| formula | case | theory | remark | ⁶⁹Ga isotropic hyperfine coupling constant [MHz] | ⁶⁹Ga principal HFCC (smallest in magnitude) [MHz] | ⁶⁹Ga hyperfine coupling A_yy (intermediate-magnitude principal value) [MHz] | largest-magnitude principal component of the gallium-69 hyperfine interaction [MHz] |
|---|---|---|---|---|---|---|---|
| amorphous Ga2O3 | Ga atom (neighbours O at 1.84, 1.86 and 1.91 Å; nearest metal Ga at 3.00 Å; 1.6 Å from the defect) with the most spin in its sphere at an O vacancy (charge +1; the missing O was bonded to 3 Ga; nearest metals Ga at 1.6 Å, Ga at 1.9 Å, Ga at 2.3 Å, Ga at 3.0 Å and Ga at 3.7 Å) | r2SCAN | not checked against measurements; a learned potential made the glass; this method's Ga and In couplings were 30 to 70% too small in two measured radicals; the isotropic part lacks core polarization; this form is never the stable one in HSE06 | 2047 | 1967 | 1970 | 2202 |
| amorphous In-Ga oxide (In:Ga = 1:5) | Ga atom (neighbours O at 1.83, 1.84 and 1.89 Å; nearest metal Ga at 2.82 Å; 3.1 Å from the defect) with the most spin in its sphere at an O vacancy holding one H (charge 0; as H on metal; the missing O was bonded to 3 Ga; nearest metals Ga at 1.8 Å, Ga at 2.0 Å, Ga at 2.7 Å, Ga at 3.1 Å and Ga at 3.4 Å) | r2SCAN | not checked against measurements; a learned potential made the glass; this method's Ga and In couplings were 30 to 70% too small in two measured radicals; the isotropic part lacks core polarization; this form is never the stable one in HSE06 | 2794 | 2720 | 2724 | 2939 |
| amorphous Ga-Zn-O with Ga:Zn = 2:1 | Ga atom (neighbours O at 1.79, 1.85, 1.88 and 1.90 Å; nearest metal Zn at 3.05 Å; 7.38 Å from the defect) at an O vacancy holding one H (charge 0; as H on metal; the missing O was bonded to 2 Ga and 2 Zn; nearest metals Zn at 1.7 Å, Ga at 2.1 Å, Zn at 2.4 Å, Ga at 2.5 Å and Ga at 3.5 Å) | r2SCAN | not checked against measurements; a learned potential made the glass; this method's Ga and In couplings were 30 to 70% too small in two measured radicals; the isotropic part lacks core polarization; this form is never the stable one in HSE06 | 106 | 102 | 103 | 113 |
| amorphous Ga-Zn oxide (Ga:Zn = 5:1) | Ga atom (neighbours O at 1.82, 1.82, 1.86 and 1.93 Å; nearest metal Ga at 2.82 Å; 3.41 Å from the defect) at an O vacancy (charge +1; the missing O was bonded to 2 Ga and 2 Zn; nearest metals Ga at 2.0 Å, Ga at 2.1 Å, Zn at 2.5 Å, Zn at 2.7 Å and Ga at 3.1 Å) | LAK on r2SCAN geometries | not checked against measurements; a learned potential made the glass; the isotropic part lacks core polarization; this form is never the stable one in HSE06 | 86.0 | 83.0 | 83.0 | 92.0 |
| a-In–Ga–Zn–O with cation ratio In:Ga:Zn = 1:4:1 | Ga atom (neighbours O at 1.87, 1.89 and 1.90 Å; nearest metal Ga at 3.06 Å; 1.75 Å from the defect) with the most spin in its sphere at an O vacancy (charge +1; the missing O was bonded to 1 In and 2 Ga; nearest metals Ga at 1.8 Å, Ga at 2.0 Å, In at 3.1 Å, Ga at 3.2 Å and Zn at 3.3 Å) | HSE06 on r2SCAN geometries | not checked against measurements; a learned potential made the glass; this method's Ga and In couplings were 30 to 70% too small in two measured radicals; the isotropic part lacks core polarization; this form is never the stable one in HSE06 | 2810 | 2737 | 2739 | 2954 |
| InGaZnO4 in a low-density amorphous state at 5.53 g/cm³ | Ga atom (neighbours O at 1.84, 1.85 and 1.86 Å; H at 1.62 Å; nearest metal Zn at 2.97 Å; 1.62 Å from the defect) at an O vacancy holding one H (charge 0; as H on metal; the missing O was bonded to 2 In and 1 Ga; nearest metals In at 1.9 Å, Ga at 2.0 Å, In at 2.2 Å, Zn at 3.9 Å and Zn at 3.9 Å) | LAK on r2SCAN geometries | not checked against measurements; a learned potential made the glass; the isotropic part lacks core polarization; this form is never the stable one in HSE06 | 165 | 150 | 151 | 194 |
| amorphous Ga-Zn oxide (Ga:Zn = 1:1) | Ga atom (neighbours O at 1.84, 1.85, 1.86 and 1.95 Å; nearest metal Zn at 2.76 Å; 4.65 Å from the defect) at an O vacancy (charge +1; the missing O was bonded to 1 Ga and 2 Zn; nearest metals Zn at 1.6 Å, Zn at 2.0 Å, Ga at 2.8 Å, Ga at 3.2 Å and Ga at 3.4 Å) | HSE06 on r2SCAN geometries | not checked against measurements; a learned potential made the glass; this method's Ga and In couplings were 30 to 70% too small in two measured radicals; the isotropic part lacks core polarization; this form is never the stable one in HSE06 | 40.2 | 38.9 | 39.2 | 42.5 |
| amorphous In-Ga-Zn oxide (In:Ga:Zn = 1:1:2) | Ga atom (neighbours O at 1.81, 1.85 and 1.85 Å; nearest metal Ga at 3.06 Å; 1.88 Å from the defect) with the most spin in its sphere at an O vacancy (charge +1; the missing O was bonded to 2 Ga and 1 Zn; nearest metals Ga at 1.9 Å, Zn at 2.6 Å, Ga at 2.9 Å, Zn at 3.1 Å and Zn at 3.2 Å) | HSE06 on r2SCAN geometries | not checked against measurements; a learned potential made the glass; this method's Ga and In couplings were 30 to 70% too small in two measured radicals; the isotropic part lacks core polarization; this form is never the stable one in HSE06 | 2078 | 2002 | 2004 | 2227 |